First-principles data

Mg2HgZnS4 (I-42m), Sb substituting for Zn, 1 in 5
functional: HSEsol
calculated largest spacing between adjacent energy levels near the Fermi level: 1.793 eV
maximum site-projected spin moment: 0.055 μ_B

ordered In$_{0.875}$Ga$_{0.125}$Se$_{0.75}$S$_{0.25}$ (P3m1, trigonal), neutral gallium-on-indium antisite ($\mathrm{Ga_{In}}$) (site 7 of 7), 48 atoms/cell
functional: r²SCANh
calculated largest spacing between adjacent energy levels near the Fermi level: 1.314 eV
calculated energy of the lowest unoccupied state relative to the highest occupied state: 1.314 eV

cadmium sulfide (Pmmn, orthorhombic), selenium on the sulfur site ($\mathrm{Se_{S}}$) (site 1 of 2), 1 of 12 replaced
functional: PBEsol
calculated largest spacing between adjacent energy levels near the Fermi level: 1.060 eV
calculated energy of the lowest unoccupied state relative to the highest occupied state: 1.060 eV
expt.: undoped CdS (hexagonal (greenockite)): band gap = 2.42 eV (direct)

K$_2$NaRhH$_6$ (P-3m1, trigonal)
functional: HSE06
calculated largest spacing between adjacent energy levels near the Fermi level: 4.473 eV
calculated energy of the lowest unoccupied state relative to the highest occupied state: 4.473 eV

Li2MgI4 (Cmmm)
functional: HISS
calculated largest spacing between adjacent energy levels near the Fermi level: 4.821 eV
calculated energy of the lowest unoccupied state relative to the highest occupied state: 4.821 eV

Sr$_2$H$_3$NO$_6$ (P-62m, hexagonal), silicon on the nitrogen site ($\mathrm{Si_{N}}$), with 25% silicon
functional: r2SCAN
calculated largest spacing between adjacent energy levels near the Fermi level: 3.278 eV
calculated energy of the lowest unoccupied state relative to the highest occupied state: 0.000 eV

Mg3Zn5S5Se3 (P3m1)
functional: PBEsol+D3(BJ)
calculated largest spacing between adjacent energy levels near the Fermi level: 1.413 eV
calculated energy of the lowest unoccupied state relative to the highest occupied state: 1.413 eV

WAlO$_4$ (C2/m, monoclinic), rhenium on the tungsten site ($\mathrm{Re_{W}}$), 1 of 6 replaced
functional: r²SCAN+D3(BJ)-ATM
calculated largest spacing between adjacent energy levels near the Fermi level: 0.867 eV
calculated energy of the lowest unoccupied state relative to the highest occupied state: 0.867 eV

Cd$_2$Zn$_4$S$_3$Se$_3$ (Pmm2, orthorhombic), tellurium on the selenium site ($\mathrm{Te_{Se}}$) (site 2 of 3), 1 of 6 replaced
functional: HSE06
calculated largest spacing between adjacent energy levels near the Fermi level: 1.949 eV
calculated energy of the lowest unoccupied state relative to the highest occupied state: 1.949 eV

ordered Mg$_{0.2}$Cd$_{0.2}$Zn$_{0.6}$O (Cm, monoclinic)
functional: optB88-vdW
calculated largest spacing between adjacent energy levels near the Fermi level: 0.930 eV
calculated energy of the lowest unoccupied state relative to the highest occupied state: 0.930 eV

Cd3Zn2S5 (C2), P substituting for S (site 2 of 3), 6.67% P
functional: r²SCAN+D4
calculated largest spacing between adjacent energy levels near the Fermi level: 1.721 eV
calculated energy of the lowest unoccupied state relative to the highest occupied state: 0.000 eV

Li$_2$HOCl (P4mm, tetragonal), neutral lithium monovacancy ($\mathrm{V_{Li}}$), 40 atoms/cell
functional: LDA
calculated largest spacing between adjacent energy levels near the Fermi level: 5.120 eV
calculated energy of the lowest unoccupied state relative to the highest occupied state: 0.000 eV

H$_8$CdCuO$_4$Cl$_4$ (P-1, triclinic), bromine on the chlorine site ($\mathrm{Br_{Cl}}$) (2-fold site), 1 of 12 replaced
functional: DD-RSH-CAM
remark: doubtful
calculated largest spacing between adjacent energy levels near the Fermi level: 6.346 eV

barium titanate (C222$_1$, orthorhombic), bismuth on the barium site ($\mathrm{Bi_{Ba}}$) (site 1 of 2), 1 of 6 replaced
functional: mBEEF
calculated largest spacing between adjacent energy levels near the Fermi level: 2.690 eV
calculated energy of the lowest unoccupied state relative to the highest occupied state: 0.000 eV
expt.: BaTiO3 (P4mm): band gap = 3.3 eV (n-type)

cubic barium stannate (Pm-3m, cubic), germanium on the tin site ($\mathrm{Ge_{Sn}}$), 1 of 8 replaced
functional: BLYP
calculated largest spacing between adjacent energy levels near the Fermi level: 0.670 eV
calculated energy of the lowest unoccupied state relative to the highest occupied state: 0.670 eV
expt.: undoped BaSnO3 (perovskite, Pm-3m): band gap = 3.1 eV

Y3Sc3In2N8 (Pm), neutral Sc interstitial, 32-atom cell
functional: r2SCAN
calculated largest spacing between adjacent energy levels near the Fermi level: 1.030 eV
calculated energy of the lowest unoccupied state relative to the highest occupied state: 0.000 eV